DFT results

PBEsol + Landauer transport predicts that the asymmetric 42° grain boundary (1 0 0)/(3 2 0) in δ-Ni2Si (remark: the same calculation in r2SCAN missed its lab check on pure metals' clean boundaries; may depend on the cell's size; a form of nearly equal energy has another resistance; may not be converged) has a specific resistance of 1.93 fΩ m², a mean electron reflection probability (incident from the (1 0 0) grain) of 56.9 %, a mean electron reflection probability (incident from the (3 2 0) grain) of 56.5 % and a Landauer conductance per area of 0.2933 ×10¹⁵ S/m².
r2SCAN + Landauer transport gives the Σ21 (111) twist grain boundary in fluorite CoSi2 (remark: this method missed its lab check on pure metals' clean boundaries) a specific resistance of 1.87 fΩ m², a mean electron reflection probability of 60.6 % and a Landauer conductance per area of 0.3250 ×10¹⁵ S/m².
LAK + Landauer transport predicts that the asymmetric 61.9° grain boundary (1 -5 5)/(-7 -1 1) (Σ17) in fcc Ag (remark: the same calculation in r2SCAN missed its lab check) has a specific resistance of 0.145 fΩ m², a mean electron reflection probability (incident from the (1 -5 5) grain) of 13.2 %, a mean electron reflection probability (incident from the (-7 -1 1) grain) of 9.62 % and a Landauer conductance per area of 0.7853 ×10¹⁵ S/m².
r2SCAN + Landauer transport gives the bcc Mo(001) / Al-terminated CsCl-type NiAl(001) junction (stacking from bottom to top, 4:5 coincidence cell, strain ≤ 0.8%, close-packed rows rotated by 27° from one crystal to the next) (remark: this method missed its lab check on sharp joins of pure metals; an idealized interface; it has moments that may be an artifact) a specific resistance of 1.92 fΩ m², a mean electron reflection probability (incident from the lower Mo) of 71.2 %, a mean electron reflection probability (incident from the upper NiAl) of 64.6 % and a Landauer conductance per area of 0.3534 ×10¹⁵ S/m².
r2SCAN + Landauer transport gives the Σ9 (111)/(-1-15)[1-10] asymmetric tilt grain boundary in bcc Ta (remark: this method missed its lab check; may depend on the cell's size; may not be converged) a specific resistance of 1.10 fΩ m², a mean electron reflection probability (incident from the (111) grain) of 65.2 %, a mean electron reflection probability (incident from the (-1-15) grain) of 66.3 % and a Landauer conductance per area of 0.5957 ×10¹⁵ S/m².
PBEsol+SOC + Landauer transport predicts that the fcc Cu(111) / D022 Al3Ta(112) junction (stacking from bottom to top, 15:3 coincidence cell, strain ≤ 2.4%, close-packed rows rotated by 11° from one crystal to the next) (remark: the same calculation in r2SCAN missed its lab check on sharp joins of pure metals; an idealized interface; sensitive to the cell, as the crystal has few channels) has a specific resistance of 7.74 fΩ m², a mean electron reflection probability (incident from the lower Cu) of 92.8 %, a mean electron reflection probability (incident from the upper Al3Ta) of 32.2 % and a Landauer conductance per area of 0.08076 ×10¹⁵ S/m².
LAK + Landauer transport predicts that the fcc Cu(111) / D022 Al3Hf(112) junction (stacking from bottom to top, 15:3 coincidence cell, strain ≤ 3%, close-packed rows rotated by 11° from one crystal to the next) (remark: the same calculation in r2SCAN missed its lab check on sharp joins of pure metals; an idealized interface) has a specific resistance of 1.36 fΩ m², a mean electron reflection probability (incident from the lower Cu) of 68.3 %, a mean electron reflection probability (incident from the upper Al3Hf) of 27.8 % and a Landauer conductance per area of 0.3530 ×10¹⁵ S/m².
r2SCAN + Landauer transport gives the Σ11 (441)/(-2-25)[1-10] asymmetric tilt grain boundary in CsCl-type RhAl (remark: this method missed its lab check on pure metals' clean boundaries; may not be converged) a specific resistance of 5.00 fΩ m², a mean electron reflection probability (incident from the (441) grain) of 67.5 %, a mean electron reflection probability (incident from the (-2-25) grain) of 68.5 % and a Landauer conductance per area of 0.1360 ×10¹⁵ S/m².
PBEsol + Landauer transport predicts that the asymmetric 38.8° grain boundary (-8 -11 10)/(16 -5 -2) (Σ95) in bcc Mo (remark: the same calculation in r2SCAN missed its lab check) has a specific resistance of 0.877 fΩ m², a mean electron reflection probability (incident from the (-8 -11 10) grain) of 52.1 %, a mean electron reflection probability (incident from the (16 -5 -2) grain) of 52.8 % and a Landauer conductance per area of 0.5983 ×10¹⁵ S/m².
LAK + Landauer transport gives the Al/TiN/Al trilayer of fcc Al(111) and rock-salt TiN(001), the TiN being 4 atomic planes thick (lowest layer first, 2D unit cells matched 12:10:12, largest strain 3.7%, close-packed atomic rows parallel, two aligned leads) (remark: the same calculation in r2SCAN missed its lab check on sharp joins of pure metals; an idealized interface) a specific resistance of 1.79 fΩ m², a mean electron reflection probability of 70.5 % and a Landauer conductance per area of 0.3934 ×10¹⁵ S/m².
PBEsol + Landauer transport predicts that the D513 Ni2Al3(11-20) / 7 atomic planes of N-terminated rock-salt TiN(111) / D513 Ni2Al3(11-20) junction (listed from the bottom up, matched at 3:14:3 surface cells, strained by up to 4.1%, each crystal's close-packed rows turned from the last one's by 17° then 17°) (remark: the same calculation in r2SCAN missed its lab check on sharp joins of pure metals; an idealized interface; its magnetic state is unsure; a lower structure may exist) has a specific resistance of 5.87 fΩ m², a mean electron reflection probability of 77.3 % and a Landauer conductance per area of 0.1318 ×10¹⁵ S/m².
PBEsol + Landauer transport predicts that the asymmetric 46.8° grain boundary (1 -12 8)/(14 -3 2) (Σ19) in L12 Al3Sc (remark: the same calculation in r2SCAN missed its lab check on pure metals' clean boundaries) has a specific resistance of 1.69 fΩ m², a mean electron reflection probability (incident from the (1 -12 8) grain) of 49.3 %, a mean electron reflection probability (incident from the (14 -3 2) grain) of 49.7 % and a Landauer conductance per area of 0.2926 ×10¹⁵ S/m².
PBEsol+SOC + Landauer transport predicts that the Σ13 [001](320) symmetrical tilt grain boundary in fcc gold (remark: the same calculation in r2SCAN missed its lab check) has a specific resistance of 0.172 fΩ m², a mean electron reflection probability of 13.3 % and a Landauer conductance per area of 0.7753 ×10¹⁵ S/m².
r2SCAN + Landauer transport predicts that Ru substituting for Al at the asymmetric 35.4° grain boundary (1 -4 1)/(-11 -4 5) (Σ27) in CsCl-type RuAl (lowest arrangement found, 7.06 antisite atoms per nm²) (remark: this method missed its lab check on pure metals' clean boundaries; without spin, though a magnetic state lies lower) has a specific resistance of 1.95 fΩ m², a mean electron reflection probability (incident from the (1 -4 1) grain) of 71.7 %, a mean electron reflection probability (incident from the (-11 -4 5) grain) of 72.8 % and a Landauer conductance per area of 0.3699 ×10¹⁵ S/m².
PBEsol + Landauer transport predicts that the Σ3 (110)/(114)[1-10] asymmetric tilt grain boundary in rock-salt TiC (remark: the same calculation in r2SCAN missed its lab check on pure metals' clean boundaries; may depend on the cell's size) has a specific resistance of 16.5 fΩ m², a mean electron reflection probability (incident from the (110) grain) of 84.1 %, a mean electron reflection probability (incident from the (114) grain) of 83.8 % and a Landauer conductance per area of 0.05088 ×10¹⁵ S/m².
PBEsol+SOC + Landauer transport gives the hcp-Re (21-33) twin GB (remark: the same calculation in r2SCAN missed its lab check) a specific resistance of 1.26 fΩ m², a mean electron reflection probability of 55.0 % and a Landauer conductance per area of 0.4384 ×10¹⁵ S/m².
PBEsol + Landauer transport predicts that the CsCl-type NiAl(110) / 12.1 F atoms per nm² / CsCl-type NiAl(110) junction (listed from the bottom up, close-packed rows parallel) (remark: the same calculation in r2SCAN missed its lab check on sharp joins of pure metals; an idealized interface; a lower structure may exist) has a specific resistance of 2.90 fΩ m², a mean electron reflection probability of 75.0 % and a Landauer conductance per area of 0.2581 ×10¹⁵ S/m².
PBEsol + Landauer transport predicts that the asymmetric 49.1° tilt grain boundary about [111], (0 1 -1)/(-4 5 -1) in fcc Rh (remark: the same calculation in r2SCAN missed its lab check; a form of nearly equal energy has another resistance) has a specific resistance of 0.418 fΩ m², a mean electron reflection probability (incident from the (0 1 -1) grain) of 48.7 %, a mean electron reflection probability (incident from the (-4 5 -1) grain) of 49.6 % and a Landauer conductance per area of 1.174 ×10¹⁵ S/m².
r2SCAN + Landauer transport predicts that the fcc Rh(111) / one sheet of graphene / fcc Rh(111) junction (listed from the bottom up, matched at 13:16:13 surface cells, strained by up to 0.8%, each crystal's close-packed rows turned from the last one's by 14° then 14°, the two leads aligned, taking the sheet's zigzag rows) (remark: this method missed its lab check on sharp joins of pure metals; an idealized interface; a layer is distorted or partly rebuilt) has a specific resistance of 1.55 fΩ m², a mean electron reflection probability of 77.3 % and a Landauer conductance per area of 0.5005 ×10¹⁵ S/m².
r2SCAN + Landauer transport gives the Σ5 (001) twist grain boundary in fcc Cu (remark: this method missed its lab check) a specific resistance of 0.158 fΩ m², a mean electron reflection probability of 14.9 % and a Landauer conductance per area of 0.9424 ×10¹⁵ S/m².
r2SCAN + Landauer transport gives 3.5 O/nm² at the interface of two hcp Ru(0001) crystals (bottom-to-top order, close-packed directions parallel) (remark: this method missed its lab check on sharp joins of pure metals; an idealized interface) a specific resistance of 0.195 fΩ m², a mean electron reflection probability of 24.9 % and a Landauer conductance per area of 1.275 ×10¹⁵ S/m².
LAK + Landauer transport predicts that the Σ99 (771)[1-10] symmetric tilt grain boundary in fcc Al (remark: the same calculation in r2SCAN missed its lab check) has a specific resistance of 0.262 fΩ m², a mean electron reflection probability of 26.0 % and a Landauer conductance per area of 0.9916 ×10¹⁵ S/m².
PBEsol + Landauer transport gives the L12 Al3Sc(111) / C11b WSi2(110) junction (stacking from bottom to top, 4:7 coincidence cell, strain ≤ 2%, close-packed rows rotated by 10° from one crystal to the next) (remark: the same calculation in r2SCAN missed its lab check on sharp joins of pure metals; an idealized interface; sensitive to the cell, as the crystal has few channels) a specific resistance of 7.32 fΩ m², a mean electron reflection probability (incident from the lower Al3Sc) of 84.4 %, a mean electron reflection probability (incident from the upper WSi2) of 39.1 % and a Landauer conductance per area of 0.08435 ×10¹⁵ S/m².
LAK + Landauer transport predicts that the Si-terminated fluorite NiSi2(111) / 4 atomic planes of bcc Ta(110) / Si-terminated fluorite NiSi2(111) junction (stack listed bottom to top, 5:8:5 surface unit cells, maximum strain 1.2%, twist between close-packed rows of successive crystals 25° then 25°, leads aligned) (remark: the same calculation in r2SCAN missed its lab check on sharp joins of pure metals; an idealized interface) has a specific resistance of 4.22 fΩ m², a mean electron reflection probability of 70.2 % and a Landauer conductance per area of 0.1665 ×10¹⁵ S/m².
r2SCAN + Landauer transport gives the fcc Ir(111) / 3.5 F atoms per nm² / fcc Ir(111) junction (listed from the bottom up, close-packed rows parallel, the two leads aligned) (remark: this method missed its lab check on sharp joins of pure metals; an idealized interface) a specific resistance of 0.484 fΩ m², a mean electron reflection probability of 47.8 % and a Landauer conductance per area of 0.9889 ×10¹⁵ S/m².
r2SCAN + Landauer transport gives the Σ3 [1-10] (44-5)/(-2-27) asymmetrical tilt grain boundary in bcc tungsten (remark: this method missed its lab check; may not be converged) a specific resistance of 1.14 fΩ m², a mean electron reflection probability (incident from the (44-5) grain) of 48.8 %, a mean electron reflection probability (incident from the (-2-27) grain) of 50.0 % and a Landauer conductance per area of 0.4318 ×10¹⁵ S/m².
LAK + Landauer transport predicts that the (101)[010] symmetric tilt grain boundary in θ-CuAl2 (remark: the same calculation in r2SCAN missed its lab check on pure metals' clean boundaries; a lower structure of the clean boundary exists) has a specific resistance of 0.678 fΩ m², a mean electron reflection probability of 39.3 % and a Landauer conductance per area of 0.5804 ×10¹⁵ S/m².
PBEsol + Landauer transport gives the Mo/TiN/Mo via interface, bcc Mo(110) on both sides, with 11 atomic planes of N-terminated rock-salt TiN(111) (lowest layer listed first, matched at 10:9:10 surface cells, strain within 0.9%, close-packed rows parallel) (remark: the same calculation in r2SCAN missed its lab check on sharp joins of pure metals; an idealized interface) a specific resistance of 2.10 fΩ m², a mean electron reflection probability of 71.5 % and a Landauer conductance per area of 0.3399 ×10¹⁵ S/m².
LAK + Landauer transport predicts that the bcc Mo(110) / Zr-terminated CuAl2-type Zr2Si(110) junction (stack given from the bottom up, 10/3 in-plane cell matching, maximum strain 1.5%, parallel close-packed rows) (remark: the same calculation in r2SCAN missed its lab check on sharp joins of pure metals; an idealized interface) has a specific resistance of 4.55 fΩ m², a mean electron reflection probability (incident from the lower Mo) of 86.3 %, a mean electron reflection probability (incident from the upper Zr2Si) of 47.8 % and a Landauer conductance per area of 0.1474 ×10¹⁵ S/m².
PBEsol + Landauer transport gives the [1-210](30-31) symmetric tilt GB (tilt axis, then GB plane) in hcp Os (remark: the same calculation in r2SCAN missed its lab check) a specific resistance of 1.06 fΩ m², a mean electron reflection probability of 55.8 % and a Landauer conductance per area of 0.5242 ×10¹⁵ S/m².
LAK + Landauer transport predicts that the fcc Cu(111) / 4 atomic planes of fcc Rh(111) / fcc Cu(111) junction (listed from the bottom up, strained by up to 3.9%, close-packed rows parallel, the two leads aligned) (remark: the same calculation in r2SCAN missed its lab check on sharp joins of pure metals; an idealized interface) has a specific resistance of 0.257 fΩ m², a mean electron reflection probability of 22.2 % and a Landauer conductance per area of 0.8627 ×10¹⁵ S/m².
PBEsol + Landauer transport gives the asymmetric 96° grain boundary (1 -13 4)/(-1 5 5) in C49 ZrSi2 (remark: the same calculation in r2SCAN missed its lab check on pure metals' clean boundaries; may not be converged) a specific resistance of 3.22 fΩ m², a mean electron reflection probability (incident from the (1 -13 4) grain) of 50.6 %, a mean electron reflection probability (incident from the (-1 5 5) grain) of 55.3 % and a Landauer conductance per area of 0.1647 ×10¹⁵ S/m².